Simulation summary

According to PBEsol, Ni3Sn4 [C2/m] (at 10 GPa) (remark: without LO-TO splitting) has a highest optical phonon frequency at Γ of 283 cm⁻¹.
At the PBEsol level, Sr2SbBr [I41/amd] (remark: doubtful) shows a m$_{e}$* of 0.36 m₀.